Calculated properties

formula, symmetry, case, theory, remark, result
additional silver atom in the amorphous TaN matrix, -, "relaxed from the largest voids, site-averaged", PBEsol on r²SCAN geometries, not checked against measurements; a learned potential made the glass; the glass settled further at some sites, dissolution energy relative to bulk Ag 1.46 eV
zinc-blende cadmium(II) sulfide, No. 216, Ta interstitial defect (Ta_i), r²SCAN with HSE06 band edges, "a lower state may be missing; spin-orbit coupling matters here, and is left out; less sure for a partly filled d or f shell", trap level E_t − E_v (2+/+) 1.82 eV; trap depth E_c − E_t (2+/+) 0.29 eV
Si (silicon), -, "Sn–vacancy pair (Sn_Si–V_Si), charge -1, spin 1/2, about C2h symmetry, nucleus: Si with 3 Si at 2.34 to 2.40 Å and 1 Sn at 2.84 Å, with the most spin, mean of 4 alike", DD-PBE0 on HSE06 geometries, sensitive to the k-mesh; the isotropic part lacks core polarization, isotropic HFCC of ²⁹Si -124 MHz; axial component b of the ²⁹Si hyperfine tensor (A∥ = a + 2b) -16.8 MHz
CHOH(ads) → HCO(ads) + H(ads) on TiN(100) with mixed N/Ti termination, -, -, RPBE//rev-vdW-DF2, -, transition-state energy relative to the adsorbed reactant 0.56 eV
isolated slab with 8 metal-atom layers built from bulk P42/nmc Hf0.5Zr0.5O2 in the (110) orientation, -, "2 O replaced (2 F for each) per 26 Å² surface cell per side, layer-by-layer Hf/Zr ordering, indices of the 3.6 × 3.6 × 5.2 Å bulk cell", r²SCAN+rVV10, not checked against measurements; it may have no barrier to the lower form; only metastable, cation sublattice layer spacing L1–L2 (L1 at the face with the higher vacuum level E_vac) 2.699 angstrom; cation sublattice layer spacing L2–L3 (L1 at the face with the higher vacuum level E_vac) 2.381 angstrom; cation sublattice layer spacing L3–L4 (L1 at the face with the higher vacuum level E_vac) 2.688 angstrom; cation sublattice layer spacing L4–L5 (L1 at the face with the higher vacuum level E_vac) 2.475 angstrom; cation sublattice layer spacing L5–L6 (L1 at the face with the higher vacuum level E_vac) 2.543 angstrom; cation sublattice layer spacing L6–L7 (L1 at the face with the higher vacuum level E_vac) 2.490 angstrom
W(110)-mediated dissociation AlH(N(CH3)2)_ad → Al(N(CH3)2)_ad + H_ad, -, -, harmonic transition-state theory on optB88-vdW//rev-vdW-DF2, the same calculation in rev-vdW-DF2 missed its lab check on barriers, "log10 of the forward rate constant in s⁻¹ at 200 °C 12.1; log10 of the forward rate constant in s⁻¹ at 300 °C 12.3; log10 of the forward rate constant in s⁻¹ at 400 °C 12.5; log10 k_b (s⁻¹ per site, unit coverages) at 300 °C 10.4"
hydroxylated monoclinic HfO2(-111) slab carrying 2.3 bridging and 2.3 terminal OH groups per square nanometer, -, "band of the Hf-O stretch of OH bonded to Hf (mixed with the torsion of OH bonded to Hf; 3 modes per cell), cell area 1.3 nm²", r²SCAN+rVV10, such values missed their lab check in r2SCAN+rVV10, ω_harm (intensity-weighted mean) 542 1/cm
amorphous In-Ga mixed oxide with a molar In-to-Ga ratio of 3:1, -, "In atom (bonded to 5 O; 3.98 Å from the defect) at an O vacancy holding one H (charge +1; as H on metal; the missing O was bonded to 1 In and 2 Ga; nearest metals Ga at 2.1 Å, In at 2.3 Å, Ga at 2.7 Å, Ga at 3.3 Å and In at 3.5 Å)", r2SCAN, "such values missed their lab check, which had only other elements; a learned potential made the glass", ¹¹⁵In NQCC (C_Q) -263 MHz; electric field gradient asymmetry parameter 0.71
"vacancy-compensated Mg-doped Pca2₁ HfO2, Mg on 3.12% of cation sites and vacancies on 1.56% of O sites", -, "(111) thin film, in-plane biaxial strain +2%, one Hf31MgO63 quasirandom supercell, homogeneous ferroelectric switching with the path passing through the tetragonal polymorph", HSE06 on r²SCAN+rVV10 geometries, the tetragonal structure is distorted, calculated energy band gap (at the transition state) 5.86 eV
an O vacancy in amorphous In-Ga oxide (In:Ga = 2:1), -, "180-atom sample no. 2, Fermi level at the conduction band minimum, against ½O2", DD-PBE0, a learned potential made the glass; not checked against measurements; the highest saddle's energy is only estimated, "E_f + E_m (lowest formation energy, long-range migration barrier), q = +2 3.62 eV"
SnBr2 + H⁻ channel of DEA to gaseous SnHBr2, -, -, ωB97M-V//ωB97X-D3(BJ), not checked against measurements, thermochemical threshold E_th(0 K) 0.36 eV
gaseous Mo(PF3)5, -, name: pentakis(trifluorophosphine)molybdenum, binary-encounter-Bethe (BEB) theory on Hartree-Fock orbitals with an ωB97M-V threshold, not checked against measurements; Hartree-Fock's electronic state may differ from DFT's, maximum total electron ionization cross section σ_max 28.9 Å²; electron energy at the ionization cross section maximum 110 eV
α-quartz SiO2(0001) with 9.7 geminal silanols per nm², -, "etch step (*O)Si(OH)3 + H2O(g) → *OH + Si(OH)4(g) (H2O breaking the last Si-O back bond; once the site has reacted with 1 H2O), 1.44 nm² cell", r²SCAN+rVV10, -, "ΔE_ZPE, adsorbed reactant to TS -0.04 eV; ZPE(TS) − ZPE(separated reactants) 0.07 eV; ZPE correction to the reactant adsorption energy 0.11 eV; zero-point energy correction to the reaction energy from separated reactants to separated products 0.01 eV"
an isolated pair of neutral P and Kr atoms, -, "lowest electronic state found, relative to the separate atoms", scalar-relativistic CCSD(T), not checked against measurements, interaction potential at an internuclear distance of 0.2 Å 10138.0 eV; interaction potential at an internuclear distance of 0.25 Å 6262.2 eV; interaction potential at an internuclear distance of 0.3 Å 4069.7 eV; interaction potential at an internuclear distance of 0.35 Å 2786.0 eV; interaction potential at an internuclear distance of 0.4 Å 1998.9 eV; interaction potential at an internuclear distance of 0.45 Å 1485.6 eV
amorphous InGaZnO4, -, "O atom (bonded to 4 In; 3.09 Å from the defect) at interstitial H (charge +1; as a hydroxyl; nearest metals In at 2.4 Å, In at 2.7 Å, Zn at 2.8 Å, Ga at 2.8 Å and In at 2.9 Å)", LAK on r²SCAN geometries, such values missed their lab check; a learned potential made the glass, ¹⁷O quadrupolar coupling constant C_Q 2.27 MHz
adsorbed CH3C layer on Si-terminated h-MoSi2(10-11), -, surface cell area 1.07 nm², optB88-vdW//rev-vdW-DF2, not checked against measurements; the surface itself rearranges, "mean reaction energy per adsorbate for forming the adlayer from CH4(g) and H2(g), at 7.5 nm⁻² 1.84 eV; mean reaction energy per adsorbate for forming the adlayer from CH4(g) and H2(g), at 8.4 nm⁻² 1.90 eV; mean reaction energy per adsorbate for forming the adlayer from CH4(g) and H2(g), at 9.4 nm⁻² 2.12 eV; mean reaction energy per adsorbate for forming the adlayer from CH4(g) and H2(g), at 10.3 nm⁻² 2.32 eV"